First-principles data

compound & space group & system & method & remark & result \\
\hline
Mn$_4$RhCo$_3$ & I4/mmm & (100) surface, 4.0 Å film & r2SCAN+rVV10 & - & surface energy per unit area 2.44 J/m2 \\
Sc4C2F3 & P-3m1 & sheet, 1 layer & BEEF-vdW & - & N(E) within ~0.2 eV of E$_F$ 0.322 states/eV per atom \\
ordered Cd$_{0.875}$Zn$_{0.125}$O & P4/mmm & antimony dopant on a cadmium site (site 3 of 4), 1 in 14 & PBEsol & - & N(E) within ~0.4 eV of E$_F$ 0.058 states/eV per atom \\
Ir$_3$Zn & P$\bar{6}$m2 & - & HSE06 & doubtful: it includes the strain energy of another functional's geometry & enthalpy of formation -0.05 eV atom⁻¹ \\
CsAlCl4 & Pnma & (100) surface, 17.5 Å film & r2SCAN+rVV10 & - & theoretical minimum direct energy gap 6.051 eV \\
Ca2Au4AgAl3 & P-4m2 & neutral O interstitial, 30-atom cell & LDA & - & N(E) within ~0.4 eV of E$_F$ 0.408 states/eV per atom \\
La2Y2Ge2O & I4/mmm & Cl substituting for O, 1 in 5 & HSE06 & doubtful: the average over energy may be far from the value at the Fermi level itself, and can even change the other way & N(E) within ~0.4 eV of E$_F$ 0.639 states/eV per atom \\
Ga$_5$N$_2$Sb$_3$ & Cm & - & r2SCAN & - & volume 20.6 Å³/atom \\